Simulation summary

low-density a-InGaZnO₄ model with ρ = 5.53 g·cm⁻³, In atom (bonded to 5 O at 2.07 to 2.23 Å), undefected host, quenched structure no. 4 / LAK on r2SCAN geometries (remark: such values missed their lab check, which had only other elements; a learned potential made the glass) / C_Q(¹¹⁵In): 124 MHz